Simulation summary

- zinc at the [1-10] tilt Σ11 (332) symmetric coincidence-site-lattice grain boundary in FCC Cu, on the most open Cu site of the GB, 1 solute/1.20 nm²: r2SCAN (remark: this method missed its lab check) segregation energy from a substitutional site in bulk Cu (negative if bound) -0.13 eV
- Ru at the coherent interface of Cu(111) with two sheets of h-BN, one solute atom per 0.66 nm², matched at 1:1 surface cells, rotated by 0°, BN strained by 0.7% and 0.7%: r²SCAN+rVV10 (remark: not checked against measurements; an idealized interface, with no sites tried inside the BN) segregation energy from a substitutional site in bulk Cu (negative if bound) (most stable site) 0.15 eV
- P-segregated Cu(001)/TiN(001) coincidence interface, on the most loosely packed Cu site, 0.83 nm²/solute, 13:9 matched surface cells, rotated 33.7°, TiN strained by 1.5%/1.5%: r2SCAN (remark: not checked against measurements; an idealized interface, with no sites tried inside the TiN) segregation energy from a substitutional site in bulk Cu (negative if bound) -0.39 eV
- Ru at the coincidence boundary between Cu (111) and W (110), interfacial solute density of one atom per 1.11 nm², 10:8 surface cells in coincidence at 5.3°, tungsten layer strained by -0.3% and -2.3%: r2SCAN (remark: not checked against measurements; an idealized interface, with no sites tried inside the W) segregation energy from a substitutional site in bulk Cu (negative if bound) (most stable site) -1.02 eV